Computed values

| Formula | Space group | Method | Result |
|---|---|---|---|
| Dy1 Li1 Sn1 | P6_3mc, hexagonal | DFT-r2SCAN | electrons per atom (filled shells, Dy 5d) 2.0; band centre from the Fermi level (filled shells, Dy 5d) -1.84 eV; electrons per atom (filled shells, Sn 5s) 1.4; band centre from the Fermi level (filled shells, Sn 5s) -7.26 eV; electrons per atom (filled shells, Sn 5p) 3.5; band centre from the Fermi level (filled shells, Sn 5p) -1.81 eV |
| SrFeB | P4/nmm | r²SCAN+rVV10 | permittivity at 633 nm (ε1) 2.5; permittivity at 633 nm (ε2) 8.9 |
| In1 Pd2 Sr8 | C2/m, monoclinic | DFT-r2SCAN | field gradient Vzz (Pd) -2.01 ×10²¹ V/m²; field gradient's asymmetry (Pd) 0.26; quadrupole coupling size (Pd) 32.1 MHz; highest NQR line (Pd) 9.51 MHz; field gradient Vzz (In) 0.98 ×10²¹ V/m²; field gradient's asymmetry (In) 0.19 |
| C1 Ga1 Mo1 V1 | P6_3mc, hexagonal | DFT-r2SCAN | bulk modulus 198 GPa |